DFT results

With DFT-r2SCAN, we obtain for Zr5N7 (space group C2/m) a calculated Eg of 0.0 eV.

With r2SCANh, we obtain for Ge11 O24 Pd1 (space group P1) a calculated Eg of 3.3 eV.

Calculations on Sr3Zn2As2Se2 (space group R-3m) with DFT-HSE06 yield a calculated Eg of 1.3 eV.

Calculations on In5Bi3O (indium bismuth oxide) (space group I4/mcm) with r2SCAN+rVV10 yield a calculated Eg of 0.0 eV.

Calculations on Cd1 In4 P4 Se1 (space group R3m) with r2SCAN+rVV10 yield a calculated Eg of 0.9 eV.

Calculations on BaPb2Hf2S7 (space group Cmc21) with HSE06 with spin-orbit coupling yield a calculated Eg of 1.9 eV.

With r2SCAN+rVV10, we obtain for K2PbTi2O6 (potassium lead titanium oxide) (space group I4/mmm) a calculated Eg of 2.3 eV.

Calculations on ordered Cd0.5Zn0.5O (space group Pna2_1) with DFT-HSE06 yield a calculated Eg of 1.6 eV.

Calculations on Y2CrB6 (space group Pbam) with DFT-r2SCAN yield a calculated Eg of 0.0 eV.

Calculations on B3 Ba7 Br1 O13 Si1 (space group P6_3mc) with DFT-HSE06 yield a calculated Eg of 6.1 eV.

Calculations on MnTiN2 (manganese titanium nitride) (space group Pna2_1) with DFT-HSE06 yield a calculated Eg of 2.7 eV.

With DFT-HSE06, we obtain for F1 Ga1 O1 (space group Pnma) a calculated Eg of 5.1 eV.